Simulation summary

| Compound | Space group | System | Functional | E(ε) − E(0) [meV/atom] | Mean in-plane normal stress in the tension-positive convention [GPa] |
|---|---|---|---|---|---|
| orthorhombic InGa₂Al₂Sb₅ | Imm2 | +1% isotropic strain within the (100) plane | MACE-MPA-0 (machine-learned potential) | 1.849 | 0.947 |